Calculated properties

We ran sX-LDA on a (110)-oriented surface of ordered Ga0.5In0.5As in #26 (10.7 Å thick film) and found that its ionization energy is 5.38 eV.
When TiPdNiAu in I-4m2 is calculated with r²SCAN+rVV10, the DOS within ~0.2 eV of EF is 0.372 states/eV per atom and the avg. Fermi velocity vF is 4.732 10⁵ m/s.
We ran PBEsol on a neutral Co antisite on the Ni site in Co5Ni2Al5 in #5 (36-atom host supercell, chemical potentials taken from the elemental phases) and found that its ΔEf is 0.27 eV.
When a neutral Ga-on-In antisite in InGaAsSb in P-4m2 (32-atom cell, from the pure elements) is calculated with HSE06 (remark: doubtful: it includes the strain energy of another functional's geometry), the ΔEf is -0.09 eV.
When a neutral Ir monovacancy in IrRh in #59 (cell size N_atoms = 32) is calculated with PBEsol, the DOS within ~0.4 eV of EF is 1.118 states/eV per atom.
When hexagonal YSi2 is calculated with optB88-vdW, the DOS within ~0.4 eV of EF is 0.529 states/eV per atom.
We ran r2SCAN on a neutral Ru monovacancy (site 5 of 5) in Ru5Rh in #12 (cell size N_atoms = 36) and found that its DOS within ~0.4 eV of EF is 0.925 states/eV per atom.
We ran OFR2 on AgTeSe4 in #13 (remark: doubtful: it includes the strain energy of another functional's geometry) and found that its ΔHf is 0.07 eV atom⁻¹.
When a neutral Ba monovacancy (site 2 of 2) in Ba3HfTi2O9 in #164 (cell size N_atoms = 30) is calculated with r2SCAN, the average outward breathing displacement of the defect's nearest neighbours is 0.022 Å and the greatest distance moved by any host atom is 0.177 Å.
We ran EV93 on a neutral Y antisite on the Ir site in Mg3Y4Ir in #123 (cell size N_atoms = 32) and found that its DOS within ~0.4 eV of EF is 0.926 states/eV per atom.
When the (100) surface of BaAg3Sb2 in C2/m (7.9 Å film) is calculated with HSE06, the theoretical VBM–CBM gap is 0.00 eV.
When the (010) surface of Ti3B4 in Immm (4.8 Å film) is calculated with r2SCAN, the avg. NN distance rNN is 1.986 Å, the film thickness (nucleus to nucleus) is 3.256 Å and the shortest interatomic distance d_min is 1.746 Å.